Computed values

r²SCAN run on Nb₄C₂AsS (space group P6̄m2) finished: real part of the dielectric function at 633 nm = -5.1, ε_2 at 633 nm = 19
r²SCAN run on MnTi₂Si₂ (space group P4/mbm) finished: real part of the dielectric function at 633 nm = 2.7, ε_2 at 633 nm = 18
r²SCAN run on Ga₄AgMg₃ (space group Immm) finished: real part of the dielectric function at 633 nm = -20, ε_2 at 633 nm = 25
r²SCAN run on Zr3Ga (space group Pm-3n) finished: real part of the dielectric function at 633 nm = -6.0, ε_2 at 633 nm = 23
r²SCAN run on PdIrRe₆ (space group P6̄m2) finished: real part of the dielectric function at 633 nm = 12, ε_2 at 633 nm = 28
r²SCAN run on Au₄Pt₂Pd₃ (space group C2/m) finished: real part of the dielectric function at 633 nm = -11, ε_2 at 633 nm = 18
r²SCAN run on ZnPt₂Y₄ (space group R3̄m) finished: real part of the dielectric function at 633 nm = -5.7, ε_2 at 633 nm = 9.2
r²SCAN run on DyRh3C (space group Pm-3m) finished: real part of the dielectric function at 633 nm = 16, ε_2 at 633 nm = 21
r²SCAN run on NbMnRuIr (space group F-43m) finished: real part of the dielectric function at 633 nm = 25, ε_2 at 633 nm = 27
r²SCAN run on Sn₂Al₃ZnY₃ (space group P6̄2m) finished: real part of the dielectric function at 633 nm = 5.3, ε_2 at 633 nm = 30
r²SCAN run on InCu₂Ho₂ (space group P4/mbm) finished: real part of the dielectric function at 633 nm = -2.0, ε_2 at 633 nm = 16
r²SCAN run on L21 InAu₂Ce finished: real part of the dielectric function at 633 nm = -7.7, ε_2 at 633 nm = 10
r²SCAN run on BiSn₃Au₄Sr₂ (space group P4̄m2) finished: real part of the dielectric function at 633 nm = -5.0, ε_2 at 633 nm = 15
r²SCAN run on ZnIrZr₆ (space group R3̄) finished: real part of the dielectric function at 633 nm = -6.5, ε_2 at 633 nm = 27
r²SCAN run on Zn2Ga5Al5 (space group C2/m) finished: real part of the dielectric function at 633 nm = -42, ε_2 at 633 nm = 31
r²SCAN run on CuNiLaSi₂ (space group I4̄m2) finished: real part of the dielectric function at 633 nm = 2.9, ε_2 at 633 nm = 12
r²SCAN run on ScZn5 (space group P6/mmm) finished: real part of the dielectric function at 633 nm = 3.4, ε_2 at 633 nm = 20
r²SCAN run on V₂NbTi₂B₆ (space group Cmmm) finished: real part of the dielectric function at 633 nm = 3.9, ε_2 at 633 nm = 22
r²SCAN run on AlMgLa (space group Imma) finished: real part of the dielectric function at 633 nm = -12, ε_2 at 633 nm = 29
r²SCAN run on Pd₃Zr₃Mg₂ (space group P6₃/mcm) finished: real part of the dielectric function at 633 nm = -5.3, ε_2 at 633 nm = 21
r²SCAN run on Y₆AsSe₅ (space group C2/m) finished: real part of the dielectric function at 633 nm = -3.2, ε_2 at 633 nm = 1.9
r²SCAN run on IrRh₂CoLa₆ (space group R3) finished: real part of the dielectric function at 633 nm = 1.4, ε_2 at 633 nm = 19
r2SCAN+rVV10 run on SnIn₂NiTe (space group P4/mmm) finished: real part of the dielectric function at 633 nm = 5.2, ε_2 at 633 nm = 39
r²SCAN run on AlTiIr₂ (space group I4/mmm) finished: real part of the dielectric function at 633 nm = 21, ε_2 at 633 nm = 16
r²SCAN run on Pr2Ni5B4 (space group C2/m) finished: real part of the dielectric function at 633 nm = -1.3, ε_2 at 633 nm = 17
r²SCAN run on GaInScCa (space group P4mm) finished: real part of the dielectric function at 633 nm = 0.29, ε_2 at 633 nm = 24
r²SCAN run on KHf4CN4 (space group R-3m) finished: real part of the dielectric function at 633 nm = 1.6, ε_2 at 633 nm = 5.0
r²SCAN run on Mn₂NbTa (space group P4/mmm) finished: real part of the dielectric function at 633 nm = 20, ε_2 at 633 nm = 40
r²SCAN run on Nb₉HfBa₄O₁₈ (space group P4/mmm) finished: real part of the dielectric function at 633 nm = 6.1, ε_2 at 633 nm = 8.5
r²SCAN run on α-PtZr finished: real part of the dielectric function at 633 nm = -1.5, ε_2 at 633 nm = 17
r²SCAN run on Cu₂VNbSi₄ (space group P4mm) finished: real part of the dielectric function at 633 nm = 17, ε_2 at 633 nm = 30
r²SCAN run on Ga₈Ni₃Ba₃ (space group Immm) finished: real part of the dielectric function at 633 nm = -2.0, ε_2 at 633 nm = 20